{"formula": "NiSi2", "case": "(311) film, about 15 Å thick, with Al for the outermost Si", "xc": "DFT (LDA)", "WF [eV]": 4.78}
{"formula": "Pd-Au-Sn compound Pd3AuSn", "sg": "C2/c", "case": "(001) slab, 4.6 Å thick film", "xc": "vdW-DF-cx", "WF [eV]": 4.97}
{"formula": "Sc-Au-Ag compound ScAuAg", "sg": "P4/nmm", "case": "(100) slab, 3.5 Å thick film", "xc": "hybrid DFT (HSE06)", "WF [eV]": 4.00}
{"formula": "titanium molybdenum nitride (TiMoN2)", "sg": "P-3m1", "case": "(10-10) slab, 7.4 Å thick film", "xc": "DFT-PBEsol", "WF [eV]": 4.33}
{"formula": "Ag-Zn-In compound Ag3ZnIn8", "sg": "Pm-3m", "case": "(111) slab, 3.8 Å thick film", "xc": "hybrid DFT (HSE06)", "WF [eV]": 4.13}
{"formula": "Ca-Pd-Zn compound CaPd2Zn2", "sg": "I4/mmm", "case": "(100) slab, 8.2 Å thick film", "xc": "r2SCAN+D3(BJ)-ATM", "WF [eV]": 3.73}
{"formula": "ScSb3Se4Te2", "case": "germanium atom occupying an antimony lattice site (site 3 of 3) in a sheet, on 1 of 6 sublattice sites", "xc": "DFT (r2SCAN)", "remark": "doubtful", "WF [eV]": 5.94}
{"formula": "BaAg3Sb2", "sg": "C2/m", "case": "(110) surface, 8.8 Å film", "xc": "r2SCAN+SOC", "WF [eV]": 3.45}
{"formula": "Ag-In-Al compound Ag6InAl", "sg": "R-3", "case": "(11-20) slab, 7.6 Å thick film", "xc": "r2SCAN+SOC", "WF [eV]": 4.27}
{"formula": "HfPtSe3Te", "sg": "Cm", "case": "nanosheet, 1 layer thick", "xc": "rVV10", "remark": "doubtful", "WF [eV]": 4.76}
{"formula": "Ca-In-Sn-Bi compound CaIn2SnBi2", "sg": "Pmc21", "case": "(110) slab, 8.6 Å thick film", "xc": "DFT (LDA)", "WF [eV]": 3.78}
{"formula": "Hf-Ta-Al compound HfTa2Al2", "case": "(100)-oriented slab, ca. 11 Å thick, in the ordered crystal's own setting, outermost Al sites occupied by Ga", "xc": "DFT-PBEsol", "WF [eV]": 4.25}
{"formula": "Sr-Ag-Sn compound Sr2Ag6Sn", "case": "(10-10)-oriented slab, ca. 10 Å thick, in the ordered crystal's own setting, outermost Ag sites occupied by Au", "xc": "DFT (r2SCAN)", "WF [eV]": 2.95}
{"formula": "V-Mo-Cr compound V3Mo2Cr4", "sg": "P-3m1", "case": "(10-10) slab, 10.8 Å thick film", "xc": "N12", "WF [eV]": 3.66}
{"formula": "Ir-Pt compound IrPt", "sg": "I41/amd", "case": "(001) slab, 11.6 Å thick film", "xc": "DFT (LDA)", "WF [eV]": 5.70}
{"formula": "Mg-Rh-Pt-Au compound Mg4Rh2PtAu", "sg": "R-3m", "case": "(10-10) slab, 3.8 Å thick film", "xc": "DFT (r2SCAN)", "WF [eV]": 3.76}
{"formula": "CoSi", "sg": "P21/c", "case": "(010) surface, 8.7 Å film", "xc": "OFR2", "WF [eV]": 4.51, "expt.": "CoSi (P213): work function 4.87 eV (polycrystal)"}
{"formula": "titanium indium sulfide (Ti2InS)", "sg": "R3m", "case": "(11-20) slab, 8.4 Å thick film", "xc": "hybrid DFT (HSE06)", "WF [eV]": 3.48}
{"formula": "Ru3PtNi2", "sg": "Pmma", "case": "(100) surface, 3.7 Å film", "xc": "SOGGA", "WF [eV]": 5.10}
{"formula": "Hf5C4N", "case": "(100)-oriented slab, approximately 11 Å thick, {310} in cubic notation", "xc": "hybrid DFT (HSE06)", "remark": "doubtful", "WF [eV]": 3.42}
{"formula": "Hf2AsP", "sg": "R3m", "case": "(11-20) surface, 7.3 Å film", "xc": "hybrid DFT (HSE06)", "WF [eV]": 3.98}
{"formula": "barium iridium tin germanide (BaIrSnGe)", "sg": "P4/nmm", "case": "(100) slab, 8.4 Å thick film", "xc": "DFT (LDA)", "WF [eV]": 2.66}
{"formula": "WRh", "sg": "P4/mmm", "case": "(110) surface, 5.8 Å film", "xc": "DFT (r2SCAN)", "WF [eV]": 4.63}
{"formula": "Hf3Rh2NiGa3", "sg": "P-62m", "case": "(10-10) surface, 12.3 Å film", "xc": "r2SCAN+rVV10", "WF [eV]": 4.10}